First-principles data

## Cl5K (#8)
r2SCAN+rVV10 results
monolayer thickness between outermost atomic centers: 6.03 Å
bulk layer spacing d: 7.67 Å
nearest atom-pair distance across the interlayer gap: 3.12 Å

## NbSe2 (#194), layer: kind 2 of 2
r2SCAN+rVV10 results
monolayer thickness between outermost atomic centers: 3.36 Å
bulk layer spacing d: 6.30 Å
nearest atom-pair distance across the interlayer gap: 3.60 Å

## CuMnFeTe3 (P21/m)
r2SCAN+rVV10 results
monolayer thickness between outermost atomic centers: 3.84 Å
bulk layer spacing d: 6.86 Å
nearest atom-pair distance across the interlayer gap: 3.88 Å

## Mn2SeTe3 (#6)
r2SCAN+rVV10 results
monolayer thickness between outermost atomic centers: 3.26 Å
bulk layer spacing d: 5.90 Å
nearest atom-pair distance across the interlayer gap: 3.54 Å